Simulation summary

According to DFT-r2SCAN, an O atom (bonded to 2 In and 1 Ga at 1.84 to 2.17 Å) in amorphous In-Ga oxide (In:Ga = 1:1) (defect-free, quenched sample 5) (remark: such values missed their lab check; a learned potential made the glass) has a C_Q(¹⁷O) of 6.20 MHz and an asymmetry η$_Q$ of the quadrupole coupling tensor of 0.14. At the HSE06 on r²SCAN geometries level, an O atom (bonded to 4 In; 2.93 Å from the defect) at interstitial H (charge -1; as a hydroxyl; nearest metals In at 2.6 Å, Zn at 2.6 Å, In at 2.6 Å, In at 2.9 Å and Zn at 2.9 Å) in amorphous In-Zn oxide (In:Zn = 1:1) (remark: such values missed their lab check; a learned potential made the glass; metals trap two of the electrons, and in HSE06 such forms are almost never as stable as charge +1; includes a lasting rearrangement of the glass) shows a C_Q(¹⁷O) of 1.98 MHz. At the DFT-r2SCAN level, an O atom (bonded to 2 Ga and 2 Zn; 3.02 Å from the defect) at an O vacancy (charge 0; the missing O was bonded to 2 Ga and 1 Zn; nearest metals Ga at 1.3 Å, Zn at 1.8 Å, Ga at 2.4 Å, Ga at 2.9 Å and Zn at 3.5 Å) in amorphous GaZnO_x (Ga/Zn = 5/1) (remark: such values missed their lab check; a learned potential made the glass) shows a C_Q(¹⁷O) of 2.61 MHz and an asymmetry η$_Q$ of the quadrupole coupling tensor of 0.60. According to LAK on r²SCAN geometries, an O atom (bonded to 1 In and 3 Zn; 2.63 Å from the defect) at an O vacancy holding one H (charge +1; as H on metal; the missing O was bonded to 3 In and 1 Zn; nearest metals In at 2.0 Å, In at 2.1 Å, Zn at 2.5 Å, In at 2.6 Å and Zn at 3.2 Å) in amorphous In-Ga-Zn-O (In:Ga:Zn = 2:1:3) (remark: such values missed their lab check; a learned potential made the glass) has a C_Q(¹⁷O) of 2.80 MHz.